First-principles data

Compound; Space group; Case; Theory; Volume [Å³/atom]
C₃Hf₃Mo₂N₃W; P31m, no. 157; +2% equibiaxial strain in (0001); MACE-MPA-0 (machine-learned potential); 11.7